Calculated properties

Formula  Symmetry  Case  Method  Result
orthorhombic CaHfN2  Pmmn, #59  -  DFT (PBEsol)  calculated direct band gap 1.674 eV
Ca3Ga3Si2SbO14  P321  -1.5% biaxial strain in the (0001) plane  DD-RSH-CAM  calculated direct band gap 7.621 eV
rhombohedral Zn2SSe  R3m, #160  pressurized to 4.5 GPa  HSE06@PBE  calculated direct band gap 2.769 eV
orthorhombic GeSi6C7  Imm2, #44  -  GFN1-xTB (tight binding)  calculated direct band gap 2.078 eV
AgCNS  C2/c  -0.5% biaxial strain in the (100) plane  HSE06 hybrid DFT  calculated direct band gap 3.812 eV
orthorhombic PbH3BrClF  Pnma, #62  -  HSE06+D3(BJ)  calculated direct band gap 4.114 eV; hole effective mass (harmonic mean over directions) 2.663 m_e
PbCdSnTe3  P3m1  +3.6% biaxial strain in the (0001) plane  HSE06 hybrid DFT  calculated direct band gap 0.871 eV
rhombohedral lanthanum yttrium oxide (LaYO3)  R-3, #148  pressurized to 3 GPa  DD-r2SCANH  calculated direct band gap 6.835 eV
CO2  P42/mnm  -  CAM-B3LYP  calculated direct band gap 11.81 eV
monoclinic K2SrCd2Te4  C2/m, #12  (010) biaxial strain, ε = -2.4%  DFT (PBEsol)  calculated direct band gap 1.114 eV
MgCdS2  P3m1  +1% biaxial strain in the (10-10) plane  B3PW91  calculated direct band gap 3.275 eV
tetragonal MgAg2SnS4  P-42m, #111  -  r2SCANh  calculated direct band gap 1.615 eV